{"compound": "Mg1 O4 Zn3", "space_group": "Cm, #8", "method": "PBEsol", "lattice constant a [Å]": 11.79, "lattice constant b [Å]": 3.253, "lattice constant c [Å]": 5.605, "density [g/cm³]": 4.992, "mean distance to the nearest neighbour [Å]": 1.968, "β of the conventional cell [°]": 118.4}
{"compound": "Br1 Cl1 Cs2 I4 Sn1", "space_group": "I4mm, #107", "system": "-1.5% (001) biaxial strain", "method": "r2SCAN", "lattice constant a [Å]": 8.109, "lattice constant c [Å]": 11.52, "density [g/cm³]": 4.417, "mean distance to the nearest neighbour [Å]": 3.023, "shortest distance from Br to its first shell of neighbours [Å]": 2.668, "longest distance from Br to its first shell of neighbours [Å]": 2.668}
{"compound": "O4 Si1 Ti1", "space_group": "Cmmm, #65", "method": "PBE", "lattice constant a [Å]": 6.296, "lattice constant b [Å]": 6.360, "lattice constant c [Å]": 2.805, "density [g/cm³]": 4.138, "mean distance to the nearest neighbour [Å]": 1.840, "shortest distance from Ti to its first shell of neighbours [Å]": 1.927}
{"compound": "Ag1 Au2 Pt3", "space_group": "C2, #5", "system": "-0.8% (001) biaxial strain", "method": "r2SCAN", "lattice constant a [Å]": 4.883, "lattice constant b [Å]": 8.497, "lattice constant c [Å]": 4.883, "density [g/cm³]": 18.62, "mean distance to the nearest neighbour [Å]": 2.779, "shortest distance from Ag to its first shell of neighbours [Å]": 2.801}